DFT results

According to PBEsol, H substituting for O in SrSiO3 (Pm-3m) (1 in 24) has a total spin moment per cell of 1 μ_B and a maximum local spin moment of 0.148 μ_B. According to LDA, Sb replacing Se in CrSeI (#11) (1 of 8 replaced) (remark: doubtful) has a total spin moment per cell of 23 μ_B and a maximum local spin moment of 3.323 μ_B. According to LDA, Sb replacing Te (site 6 of 8) in Cd$_{3}$Zn$_{5}$Te$_{8}$ (#8) (1 of 24 replaced) (remark: doubtful) has a total spin moment per cell of 0.449 μ_B and a maximum local spin moment of 0.161 μ_B. At the PBEsol level, Mo replacing Mg in MgCu$_{2}$SiS$_{4}$ (#31) (1 of 4 replaced) shows a total spin moment per cell of 2 μ_B and a maximum local spin moment of 1.115 μ_B. At the HSE06+D3(BJ) level, Br replacing S (site 1 of 4) in ZrTeS$_{4}$ (#31) (1 of 16 replaced) (remark: doubtful) shows a total spin moment per cell of 0.500 μ_B and a maximum local spin moment of 0.165 μ_B. According to AM05, Sb replacing O in sinoite (disilicon dinitride oxide) (25% Sb substitution) has a total spin moment per cell of 1 μ_B and a maximum local spin moment of 0.226 μ_B. At the AM05 level, Bi substituting for Ti (site 1 of 2) in La2Ti2SiO9 (C2/m) (1 in 4) (remark: doubtful) shows a total spin moment per cell of 0.345 μ_B and a maximum local spin moment of 0.065 μ_B. According to r2SCAN+D3(BJ), Ag replacing Zr in zirconium trisulfide (#11) (25% Ag substitution) (remark: doubtful: the moment doesn't fit the electron count, so bands are partly filled on this k-mesh) has a total spin moment per cell of 0.537 μ_B and a maximum local spin moment of 0.105 μ_B. At the r²SCAN level, a neutral interstitial B atom in Nb$_{2}$VPd$_{9}$ (#123) (24-atom supercell) shows a total spin moment per cell of 7.421 μ_B. At the HSE06 level, a neutral Se vacancy (site 2 of 10) in Ta$_{3}$MoVSe$_{10}$ (#160) (45-atom supercell) shows a total spin moment per cell of 11.09 μ_B and a maximum local spin moment of 1.877 μ_B. According to LDA, Fe replacing Te (site 1 of 5) in Ga$_{7}$Te$_{10}$ (#155) (1 of 20 replaced) has a total spin moment per cell of 2 μ_B and a maximum local spin moment of 2.247 μ_B. According to DD-r2SCANH, Cl replacing S (next to 2 In and 1 Sc) in ScInS$_{3}$ (#9) (1 of 18 replaced) (remark: doubtful) has a total spin moment per cell of 0.000 μ_B and a maximum local spin moment of 0.068 μ_B. At the TASK level, Se replacing Ag in AgNCO (#11) (1 of 8 replaced) shows a total spin moment per cell of 0.998 μ_B and a maximum local spin moment of 0.423 μ_B. According to MS1, C replacing N (next to 6 Y) in YScN$_{2}$ (#164) (1 of 24 replaced) (remark: doubtful: the moment doesn't fit the electron count, so bands are partly filled on this k-mesh) has a total spin moment per cell of 0.625 μ_B and a maximum local spin moment of 0.212 μ_B. At the PBEsol level, a neutral Ba vacancy in barium tin oxide (#148) (40-atom supercell) shows a total spin moment per cell of 2 μ_B and a maximum local spin moment of 0.108 μ_B. At the optPBE-vdW level, Ti replacing Mn in MnNi$_{7}$ (#225) (1 of 4 replaced) (remark: doubtful) shows a total spin moment per cell of 24.39 μ_B. At the HSE06 level, a neutral Ca vacancy in CaMn2NAs (Cmcm) (30-atom cell) (remark: doubtful) shows a total spin moment per cell of 0.250 μ_B and a maximum local spin moment of 4.015 μ_B. At the r2SCAN+D3(BJ)-ATM level, C replacing O (site 3 of 3) in SrTa$_{4}$O$_{11}$ (#182) (1 of 22 replaced) shows a total spin moment per cell of 2 μ_B and a maximum local spin moment of 1.123 μ_B. At the PBEsol level, Mo replacing Ti in MgAgAs-type TiPtGe (1 of 8 replaced) (remark: doubtful: the moment doesn't fit the electron count, so bands are partly filled on this k-mesh) shows a total spin moment per cell of 1.778 μ_B and a maximum local spin moment of 0.972 μ_B. According to MS-B86bl, Ni replacing Bi in bismuth orthosilicate (#220) (1 of 8 replaced) (remark: doubtful: the moment doesn't fit the electron count, so bands are partly filled on this k-mesh) has a total spin moment per cell of 2.852 μ_B and a maximum local spin moment of 1.766 μ_B. According to r2SCAN+rVV10, neutral Se on the Tl site in TlCuSe (#129) (24-atom supercell) (remark: doubtful) has a total spin moment per cell of 0.442 μ_B and a maximum local spin moment of 0.039 μ_B. According to r²SCAN, a neutral Cd vacancy (site 1 of 2) in Mg$_{2}$Cd$_{2}$S$_{3}$Te (#160) (32-atom supercell) (remark: doubtful) has a total spin moment per cell of 0.301 μ_B and a maximum local spin moment of 0.144 μ_B. According to WC, Rh replacing Ga in IGZO (#160) (1 of 4 replaced) has a total spin moment per cell of 2 μ_B and a maximum local spin moment of 1.239 μ_B. At the r²SCAN level, a neutral Cd vacancy in CdHgZn2Te4 (Amm2) (32-atom cell) (remark: doubtful: the moment doesn't fit the electron count, so bands are partly filled on this k-mesh) shows a total spin moment per cell of 1.029 μ_B and a maximum local spin moment of 0.109 μ_B. At the WC level, Li replacing Mg in wurtzite magnesium telluride (#186) (25% Li substitution) (remark: doubtful) shows a total spin moment per cell of 0.436 μ_B and a maximum local spin moment of 0.198 μ_B. At the revPBE0 level, a neutral N vacancy (next to 3 Al and 1 Sc) in Sc2GaAl5N8 (Cm) (32-atom cell) (remark: doubtful) shows a total spin moment per cell of 0.500 μ_B and a maximum local spin moment of 0.083 μ_B. At the TASK level, a neutral Mn vacancy in MnCO3 (P2/c) (40-atom cell) (remark: not the ground state) shows a total spin moment per cell of 33 μ_B and a maximum local spin moment of 4.644 μ_B. At the r2SCAN+rVV10 level, Ga replacing Cd (site 1 of 2) in MgCd$_{3}$Te$_{4}$ (#121) (1 of 12 replaced) (remark: doubtful) shows a total spin moment per cell of 0.499 μ_B and a maximum local spin moment of 0.128 μ_B. At the AM05 level, a neutral Ca interstitial in SrCaO2 (P4/mmm) (32-atom cell) (remark: doubtful) shows a total spin moment per cell of 0.242 μ_B and a maximum local spin moment of 0.113 μ_B. At the r2SCAN+rVV10 level, Mn replacing Na in NaLaNiWO$_{6}$ (#11) (1 of 4 replaced) shows a total spin moment per cell of 12 μ_B and a maximum local spin moment of 4.391 μ_B. At the HSE06 level, Sb replacing S (next to 1 In, 2 Mg and 1 Sc) in MgScInS$_{4}$ (#74) (1 of 16 replaced) (remark: doubtful) shows a total spin moment per cell of 1 μ_B and a maximum local spin moment of 0.502 μ_B. At the r2SCAN+rVV10 level, a neutral Cu vacancy in KCuTe (#187) (24-atom supercell) (remark: doubtful) shows a total spin moment per cell of 0.201 μ_B and a maximum local spin moment of 0.019 μ_B.